{"formula": "near-surface diffusion of atomic F into the Mo(100) slab", "case": "1.3 F atoms/nm², from the lowest-energy site within 2.15 Å below the surface to the lowest-energy site at a depth of 2.15–4.3 Å", "xc": "BEEF-vdW on rescaled rev-vdW-DF2 geometries", "remark": "not checked against measurements", "zero-point-exclusive overall barrier height [eV]": 0.73}
{"formula": "Ge:Ti (Fd-3m, [Ti] = 3.4×10²⁰ cm⁻³, 0.781% of Ge sites)", "case": "periodically repeated neutral dopants, lattice constants fixed at the undoped r2SCAN values, no SOC, L-point conduction band edge", "xc": "LAK on r2SCAN geometries", "remark": "not checked against measurements", "undoped-host Γ-valley offset EΓ − Ec [eV]": 0.032, "Δ(EΓ − Ec) of the Γ conduction valley on doping [eV]": 0.003, "energy separation of the Δ valley at 0.81 ΓX from the conduction band edge in the undoped material [eV]": 0.300, "energy shift upon doping of the conduction valley at 0.81 of the Γ–X distance, measured from the band edge [eV]": 0.094}
{"formula": "AlGa3P4", "sg": "P-43m", "case": "germanium substitutional on gallium, ordered alloy", "xc": "r2SCAN", "no. of unpaired electrons for defect charge +1": 0.0, "no. of unpaired electrons for defect charge 0": 1, "on-site magnetic moment of Ge in the 0 charge state, integrated over the PAW sphere [Bohr magnetons]": 0.09}
{"formula": "H out-diffusion at Al-terminated NiAl(100)", "case": "H coverage 1.5 nm⁻², lowest-energy subsurface site (depth ≤ 2.15 Å) → lowest-energy adsorption site, no tunneling correction", "xc": "BEEF-vdW + harmonic transition-state theory on rescaled rev-vdW-DF2 geometries and vibrations", "remark": "not checked against measurements", "base-10 logarithm of the rate constant in s⁻¹ at 200 °C": 12.2, "base-10 logarithm of the rate constant in s⁻¹ at 300 °C": 12.4, "base-10 logarithm of the rate constant in s⁻¹ at 400 °C": 12.5}
{"formula": "bilayer of GaSe-type Ga2SSe (S-Ga-Ga-Se from the bottom) on ZrS2 in AbC AbbA stacking", "case": "stacking written from the bottom layer up, anion sites capitalized, lattice mismatch fully accommodated by strain", "xc": "rev-vdW-DF2", "remark": "not checked against measurements; sensitive to the choice of valence shells", "van der Waals gap (distance between facing atomic planes) [Å]": 2.967}
{"formula": "Hf0.5Zr0.5O2 (polar orthorhombic Pca2₁) doped with Lu on 6.25% of the cation sublattice and charge-balanced by vacancies on 1.56% of O sites", "case": "film constrained in plane to the (001) net of the polar phase, biaxially strained by 0%, own lowest-energy orientation, alloy modeled by one Hf15Zr15Lu2O63 SQS", "xc": "r2SCAN+rVV10", "ECN of Lu": 6.3, "average bond length of Lu [Å]": 2.217, "ECN of Hf": 6.7, "average bond length of Hf [Å]": 2.131, "ECN of Zr": 6.6, "average bond length of Zr [Å]": 2.142}
{"formula": "gaseous NbF3", "case": "name: niobium trifluoride", "xc": "binary-encounter-Bethe (BEB) theory on G0W0 levels//ωB97X-D3(BJ)", "remark": "not checked against measurements; a ground state's spin is unsure", "maximum total electron ionization cross section σ_max [Å²]": 8.23, "electron energy at the ionization cross section maximum [eV]": 102}
{"formula": "rhombohedral barium titanate", "sg": "R3m", "case": "silicon substitutional on titanium, Δμi = 0 for all elements, relative to the elemental phases", "xc": "r2SCAN with HSE06 band edges", "remark": "not checked against measurements", "formation energy (EF = Eg/2) [eV]": 2.73, "favoured charge state with the Fermi energy at the middle of the band gap [e]": 0.00}
{"formula": "fluorinated monoclinic HfO2(-111), with 18.3 F per nm²", "case": "surface Hf atom (bonded to 3 O and 4 F, and to O of the adsorbate; 2.2 Å below the adsorbate-free surface's top heavy atom) beside intact adsorbed O3, coverage 0.76 per nm²", "xc": "r2SCAN ΔSCF on r2SCAN+rVV10 geometries", "remark": "its lab check passed, but had no case like this; the surface is metastable, as it has a lower form; its calibration, in a metal, may not carry over; less sure for a transition metal in a compound", "EB(Hf 4f7/2) (adsorbate-free surface E_vac = 0, calibrated to one experimental line) [eV]": 24.87}
{"formula": "reactant complex (RC) of the protolysis AlCl3(g) + CH3SH(g) → Al(CH3S)Cl2(g) + HCl(g)", "case": "multiplicity: singlet", "xc": "ωB97X-D3(BJ)", "entropy change from the isolated reactants at 298 K and 1 bar [J/(mol K)]": -147.8, "Hirshfeld charge of the first reactant fragment [e]": -0.35}
{"formula": "amorphous indium-zinc oxide (1:3 In:Zn)", "case": "O atom (bonded to 2 In and 2 Zn; 2.83 Å from the defect) at an O vacancy (charge 0; the missing O was bonded to 2 In and 1 Zn; nearest metals Zn at 1.2 Å, In at 1.9 Å, In at 2.1 Å, Zn at 3.2 Å and Zn at 3.4 Å)", "xc": "r2SCAN", "remark": "not checked against measurements; a learned potential made the glass; with the core hole its sign may differ", "O 1s binding energy shift in the initial-state approximation, relative to the O mean in the pristine film [eV]": 0.40, "O 1s binding energy shift without final-state effects, relative to the same atom in the absence of the defect [eV]": 0.10}
{"formula": "silicon-rich hydrogenated amorphous silicon nitride (SiN:H) with 13% H (modelled as Si52N56H16)", "case": "reaction Si-H + NH3 → Si-NH2 + H2 of one molecule with one Si-H bond, at the bond with the lowest transition state found", "xc": "r2SCAN on r2SCAN+rVV10 geometries", "remark": "barely checked against measurements; the glass is a bond-switching model; probably about 0.2 eV too low, to judge by coupled cluster on molecules", "activation energy relative to the molecule's lowest-energy state next to the bond [eV]": 1.21}
{"formula": "alpha-cristobalite SiO2 (101) surface carrying 4.9 × 10¹⁴ single silanols/cm²", "case": "band of the Si-O stretch of OH bonded to Mo and Si (one mode per cell) at the reacting site after the step O-MoOCl3* + H → O-MoOCl2* + HCl (earlier: MoOCl4 binds at O-H and loses Cl as HCl), cell covering 1.6 square nanometres", "xc": "rev-vdW-DF2", "remark": "the product may have lower forms", "avg. bond length (stretching bonds) [Å]": 1.684}
{"formula": "reaction HfH(cyclo[CCHCHCHCH])(NH)* → HfH(NH)* + cyclo[CCHCHCHCH]* on Hf/N-terminated HfN(100)", "xc": "harmonic transition-state theory on rev-vdW-DF2", "remark": "this method missed its lab check on barriers; a much lower path may exist", "log10 of the rate constant of the forward reaction in s⁻¹ at 200 °C": -10.1, "log10 of the rate constant of the forward reaction in s⁻¹ at 300 °C": -6.0, "log10 of the rate constant of the forward reaction in s⁻¹ at 400 °C": -3.2, "log10 of the backward rate constant in site⁻¹ s⁻¹ at 300 °C and unit coverages": 6.9}
{"formula": "amorphous In-Ga-Zn oxide (In:Ga:Zn = 1:1:4)", "case": "O atom (bonded to 4 Zn; 3.00 Å from the defect) at an O vacancy with one H 3.4 Å away (charge -1; as H on metal; the missing O was bonded to 1 Ga and 2 Zn; the metals nearest to the vacant site are Zn at 1.6 Å, Zn at 1.7 Å, Zn at 2.1 Å, Zn at 2.2 Å and Zn at 3.3 Å)", "xc": "r2SCAN", "remark": "such values missed their lab check; a learned potential made the glass; it may ionize in a larger cell; metals trap two of the electrons, and in HSE06 such forms are almost never as stable as charge +1; includes a lasting rearrangement of the glass", "¹⁷O NMR quadrupolar coupling parameter C_Q [MHz]": -1.84, "η (EFG)": 0.47}
{"formula": "4H-silicon carbide", "sg": "P63mc", "case": "silicon–vacancy defect pair (Si_C–V_C), h and k C sites, moment 1 μB for q = +1 and 0 μB for q = 0, metastable structure for q = +1", "xc": "HSE06", "remark": "such barriers missed their lab check, and real ones can be far lower", "electron capture barrier Eb (classical, CCD, initial charge state q = +1) [eV]": 1.27, "nonradiative electron capture barrier in the Marcus approximation, charge state +1 before capture [eV]": 0.76, "ΔEb for h⁺ capture (Marcus), initial charge state 0 [eV]": 0.21}
{"formula": "Ru(acac)2(CO)2 adsorbed on Al-terminated RuAl(100) precovered with 22.3 Ru per nm²", "case": "1.61 nm² cell, acac: acetylacetonate", "xc": "optB88-vdW//rev-vdW-DF2", "remark": "the same calculation in rev-vdW-DF2 missed its lab check on clean surfaces; the program warned about an electronic state; the search may have missed a lower arrangement of the layer", "ΔE_ads (negative for stable adsorption) [eV]": -5.16}
{"formula": "F_i defect in amorphous In-Ga-Zn oxide, cation ratio In:Ga:Zn = 5:1:3", "case": "at a site where it rests at charge -1 as a fluoride ion, with F bonded to Ga at 2.10 Å, In at 2.33 Å, Zn at 2.35 Å, In at 2.48 Å, Fermi level at the conduction band minimum, against ½F2", "xc": "HSE06", "remark": "a learned potential made the glass; not checked against measurements; one site in one model", "E_f (q = -1) [eV]": -3.19}
{"formula": "H3PO4-assisted aqueous hydrolysis of the B-N bond in the boron nitride cluster model B(NH2)(OH)-NHB(NH2)2", "case": "with 3 extra explicit water molecules and 1 M etchant, via an associative route", "xc": "LC-ωPBE-D3(BJ)/SMD//B3LYP-D4", "remark": "this method missed its lab check; no saddle was found, so a constrained structure stands in for it", "Gibbs energy of activation Δ‡G for TS1 measured from the isolated reactants (formation of the B-O bond, 25 °C) [kJ mol⁻¹]": 30.5}
{"formula": "wurtzite gallium nitride", "case": "beryllium–hydrogen defect pair (Be_Ga–H_i), charge 0, atom: N with 1 H at 1.01 Å and 3 Ga at 1.94 Å, 1.0 Å from the defect", "xc": "PBEsol ΔSCF on r2SCAN geometries", "remark": "such values missed their lab check", "N 1s core-level shift relative to the perfect crystal [eV]": 0.69}
{"formula": "Ag in place of one Si atom 0.5 Å below the Si/Ti-terminated C54-TiSi2(131) surface", "case": "axes a < b < c", "xc": "rev-vdW-DF2", "height h of Ag above the top atoms of the bare surface [Å]": 0.04, "Ag displacement from the ideal lattice site [Å]": 0.60, "d_min(Ag–Si) [Å]": 2.51, "d_min(Ag–Ti) [Å]": 2.73, "partial charge on Ag from Bader analysis [e]": -0.40, "maximum relaxation distance of any host atom [Å]": 0.20}
{"formula": "reaction Ru(EtCp)(dmpd)* + O* → Ru(EtCp)* + CH3C(CH2)CHC(CH3)CH2O* on Ru(0001) precovered with 7.5 O per nm²", "case": "1.59 nm² cell, dmpd: 2,4-dimethylpentadienyl", "xc": "harmonic transition-state theory on r2SCAN+rVV10//rev-vdW-DF2", "remark": "the same calculation in rev-vdW-DF2 missed its lab check on clean surfaces' barriers; the barrier may be too low, as DFT didn't follow the whole path; the path may rise further; only an estimate, as no saddle converged; may be too fast, as any rise to the separated fragments isn't counted", "log10 k_fwd (s⁻¹ per site, unit coverages) at 200 °C": -19.1, "log10 k_fwd (s⁻¹ per site, unit coverages) at 300 °C": -13.2, "log10 k_fwd (s⁻¹ per site, unit coverages) at 400 °C": -9.1}
{"formula": "bare AlN (10-10) substrate", "case": "Si atom (in Cl3Si; bonded to 3 Cl, and to Al of the surface) of the adsorbed product of the step Si2Cl6 → SiCl3* + SiCl3* (SiCl3 = trichlorosilyl), coverage = 1.08/nm2", "xc": "PBEsol ΔSCF on r2SCAN+rVV10 geometries", "remark": "not checked against measurements; the product may have lower forms", "BE(Si 2p3/2) − BE(Si 2p3/2, Si bonded to 3 Cl and Si in Si2Cl6 gas) [eV]": -1.91}
{"formula": "gas-phase reaction Cu(iPr-amd) + AlI3 → CuI + Al(iPr-amd)I2", "case": "iPr-amd: N,N'-diisopropylacetamidinate", "xc": "r2SCAN-D4//ωB97X-D3(BJ)", "remark": "not checked against measurements", "enthalpy change from reactants to products at 298 K [kJ mol⁻¹]": -187.2}
{"formula": "F-decorated V_O near the interface between amorphous HfO2 and monolayer WS2", "case": "1.1 Å into the a-HfO2 from interface 1", "xc": "HISS", "remark": "one site in one model; not checked against measurements", "detachment energy of fluorine as a free atom, with the charge state staying at +1 [eV]": 7.18}
{"formula": "abstraction SiH(CH3)3(g) + F(g) → SiH(CH2)(CH3)2(g) + HF(g)", "xc": "PBE0-D3(BJ)//ωB97X-D3(BJ)", "enthalpy change from reactants to products at 298 K [kJ mol⁻¹]": -137.8}
{"formula": "the reaction Ni(CH2CHCH2)Cp(g) + 2 SiH3Cl(g) → NiSi(s) + CpH(g) + CH3CHCH2(g) + SiCl2(g) + 2 H2(g)", "xc": "ωB97M-V with measured sublimation enthalpies and rev-vdW-DF2's formation energy of the solid", "remark": "this method missed its lab check", "ΔH_298K for the reaction [eV]": -1.36}
{"formula": "SiH3Cl* → SiH3* + Cl* on the Si-terminated CoSi2(111) surface with 3.6 CO/nm² preadsorbed", "case": "1.12 nm² of surface per periodic cell", "xc": "rev-vdW-DF2", "d(Si–Cl) at the transition state for the bond being cleaved [Å]": 2.32, "imaginary frequency of the transition state (magnitude, rigid slab) [cm⁻¹]": 208, "net adsorbate charge at the transition state from Bader analysis [e]": -0.19, "zero-point energy correction to the forward activation energy [eV]": -0.02}
{"formula": "BN", "sg": "F-43m", "case": "B on N's site, charge 0, spin 1, about Cs symmetry, nucleus: B with 4 N at 1.56 to 1.57 Å, 3.97 Å from the atom with the most spin, mean of 4 alike", "xc": "r2SCAN on HSE06 geometries", "remark": "the ground state is unsure; in a test radical the isotropic part was over 25% off the all-electron value", "isotropic ¹¹B hyperfine coupling constant [MHz]": 5.11, "axial part b of the boron-11 hyperfine tensor (where A∥ = a + 2b) [MHz]": 1.13}
{"formula": "N_O near the a-HfO2/a-InGaZn4O7 interface", "case": "a-HfO2 side, 0.7 Å from interface 2, site with 3 Hf nearest neighbors", "xc": "TASK", "remark": "one site in one model; the defect moves or rebonds away from this site; includes a wider rearrangement of the stack; not converged with the cell's size; its depth differs with its charge; the same calculation in HSE06 missed its lab check", "Et − Ev (+5/+4), a-InGaZn4O7 [eV]": 1.22}
{"formula": "excess Pt atom in non-crystalline HfO2", "case": "net charge +3, Fermi energy at midgap, cell average over ground-state sites", "xc": "PBEsol on r2SCAN geometries", "remark": "not checked against measurements; a learned potential made the glass", "solution energy referenced to bulk Pt [eV]": 4.44, "dissolution energy with respect to a free Pt atom [eV]": -1.97}
{"formula": "gaseous CoCp(NCMe)⁺", "case": "quartet, rearranged, cation of: (acetonitrile)(cyclopentadienyl)cobalt", "xc": "r2SCAN-D4//ωB97X-D3(BJ)", "remark": "the doublet is spin-contaminated, so the true gap may differ much", "doublet–quartet electronic energy gap (ED − EQ) [eV]": 0.23}